Calculated properties

Q: What does r2SCAN+rVV10 give for atomic H adsorbed on hydroxylated monoclinic HfO2(-111), with 2.3 terminal OH, 2.3 bridging OH and 2.3 H2O per nm² (coverage of 0.76 × 10¹⁴ cm⁻²)?
A: The min. d(H–O), adsorbate H to surface O is 0.98 Å.